* trigonal Na2ThAs2 (space group P-3m1, no. 164), (10-11) surface, 10.3 Å slab: DFT-PBEsol calculated electronic band gap 0.00 eV
* Cu2ZnSnSeTe3 (space group Cm), (010) surface, 12.7 Å film: DFT-HSE06 calculated electronic band gap 0.97 eV
* breyite (CaSiO3) (space group P-1), Ta substituting for Ca (site 2 of 3), 1 in 6: DFT-PBEsol (remark: doubtful: two programs disagree under PBEsol) maximum local spin moment 1.681 μ_B
* Sn5BiSe6 (space group C2/m), (010) surface, 12.4 Å film: DFT (LDA) D(E) averaged from about 0.2 eV below to about 0.2 eV above EF 0.322 states/eV per atom
* monoclinic Pt5Ge (space group C2/m, no. 12), (110) surface, 13.4 Å slab: BEEF-vdW E_vac − EF 5.56 eV
* Ag4Al5 (space group I4/mmm): DFT-PBEsol lowest zone-center optical phonon frequency (negative if imaginary) 52.52 1/cm
* Ra2PdO3 (space group Immm), (001) surface, 13.5 Å film: PET-MAD-S 1.6 (machine-learned potential) surface energy per unit area 0.40 J/m^2
* BaNi2Ga2 (space group I4/mmm), neutral Ni vacancy, 25-atom cell: DFT-r2SCAN mean outward NN displacement Δr around the defect 0.241 angstrom, largest displacement of a host atom 0.713 angstrom
* AlInO2 (space group I4mm): rSCAN average volume per atom 15.0 Å^3/atom
* BaMgAu, thin film exposing the (101) face, ~12 Å thick, indexed on the ordered crystal's axes: DFT-HSE06 calculated electronic band gap 0.00 eV
* Ag3SiTe4 (space group Pmn21): DFT-PBEsol average volume per atom 29.3 Å^3/atom
* CrCo2GaC (space group P4/mmm), neutral Ga-on-Co antisite, 30-atom cell: DFT-PBEsol D(E) averaged from about 0.4 eV below to about 0.4 eV above EF 0.765 states/eV per atom, spin polarization near the Fermi level -27.36 %, total magnetic moment per cell 13.38 μ_B, maximum local spin moment 0.927 μ_B